Calculated properties

According to r²SCAN+rVV10, the (011) surface of BaGa2Se4 in Cccm has an ionization energy of 6.12 eV.
According to r2SCAN, the (0001) face of magnesium antimonate (MgSb$_2$O$_6$) in P-31m has an ionization energy of 7.44 eV.
According to r2SCAN, the (11-1) surface of CuZn3O(PO4)2 in C2/m has an ionization energy of 6.86 eV.
According to r²SCAN+rVV10, LiUF$_5$(110) surface in I4$_1$/a has an ionization energy of 5.44 eV.
According to r2SCAN, BaPbSi$_2$O$_6$(010) surface in Cmcm has an ionization energy of 4.58 eV.
According to r²SCAN+D4, the (0001) surface of Ge4Sb2Te7 in R-3m has an ionization energy of 4.65 eV.
At the r2SCAN level, Ca$_2$Nb$_3$O$_8$(110) surface in C2/m shows an ionization energy of 3.55 eV.
At the r2SCAN level, BaGeTeO$_6$(2-1-12) surface in P312 shows an ionization energy of 6.57 eV.